DFT results

formula, symmetry, case, theory, median mean free path (MFP) of heat-conducting phonons [nm], median group velocity vg of the heat carriers [km s⁻¹], median τph (heat carriers) [ps]
CoFeO(PO4), Pnma, at a temperature of 300 K, r2SCAN+U, 22, 3.3, 5.6
LaAlTe3, C2/m, at a temperature of 600 K, r2SCAN+rVV10, 13, 1.7, 6.3
CuGe2P3, Cc, at 600 K, DFT-r2SCAN, 130, 3.1, 38
PdF2-type CoF2, -, at a temperature of 300 K, r2SCAN+U, 13, 2.9, 4.0
NaBa4Sb3O12, Im-3m, at 300 K, DFT-r2SCAN, 24, 2.8, 7.9
Ba2Mg2As2O, P63/mmc, at 300 K, r2SCAN+rVV10, 29, 2.0, 15
Hf3Ge2, P4/mbm, at a temperature of 600 K, DFT-r2SCAN, 37, 2.5, 15
AlIrBr6, C2, at a temperature of 300 K, r2SCAN+rVV10, 46, 1.8, 23
HfTiS4, P2/m, at a temperature of 300 K, r2SCAN+rVV10, 37, 2.5, 12
HgCd2SeS2, Cmc21, at a temperature of 300 K, r2SCAN+rVV10, 8.1, 1.3, 6.1
Th2PON, P3m1, at a temperature of 600 K, DFT-r2SCAN, 38, 2.6, 15
SrBi2O4, C2/m, at a temperature of 300 K, r2SCAN+rVV10, 13, 1.8, 8.1
Sr6MnIn(BO3)6, P-1, at a temperature of 300 K, r2SCAN+U, 31, 3.1, 6.4
GaPSe4, I-4, at 300 K, r2SCAN+rVV10, 39, 1.8, 19
BaPd2O3, I41/amd, at a temperature of 300 K, DFT-r2SCAN, 9.1, 2.0, 3.7
LaNbO4, P2/c, at a temperature of 600 K, DFT-r2SCAN, 9.1, 3.0, 2.7
Ca2ScVO6, P21/c, at a temperature of 300 K, DFT-r2SCAN, 3.8, 3.3, 1.3
Tb3Si2S8I, C2/c, at 600 K, DFT-r2SCAN, 5.2, 2.0, 2.5
LaTaO4, C2/c, at a temperature of 600 K, DFT-r2SCAN, 4.4, 2.5, 1.9
EuClF, P4/nmm, at a temperature of 600 K, DFT-r2SCAN, 5.1, 2.0, 2.7
SrVSi2O6, C2/c, at a temperature of 600 K, r2SCAN+U, 9.2, 3.2, 3.0
Ag2CdSiTe4, I-42m, at a temperature of 300 K, r2SCAN+rVV10, 17, 1.4, 9.6
Ca2MnSbO6, P-1, at a temperature of 300 K, r2SCAN+U, 35, 3.7, 8.3
Ca2SnTe3, Immm, at 300 K, r2SCAN+rVV10, 13, 1.7, 6.6
guyanaite (CrO(OH)), Pmn21, at a temperature of 600 K, r2SCAN+U, 30, 4.6, 6.0
AgAlO2, Pna21, at a temperature of 300 K, DFT-r2SCAN, 2.4, 2.0, 2.7
ZnGeAsP, Cc, at a temperature of 300 K, DFT-r2SCAN, 250, 2.8, 81
Ni4GeSi3, P21/m, at a temperature of 600 K, DFT-r2SCAN, 18, 3.6, 4.2
LiCaAlN2, P21/c, at 600 K, DFT-r2SCAN, 21, 5.4, 3.7
Fe(PO4)F, C2/c, at a temperature of 600 K, r2SCAN+U, 5.4, 3.0, 1.6
CuAl5Te8, C2, at 600 K, r2SCAN+rVV10, 47, 1.9, 23
Zr2FeNiSb2, R3m, at a temperature of 600 K, DFT-r2SCAN, 21, 2.9, 6.4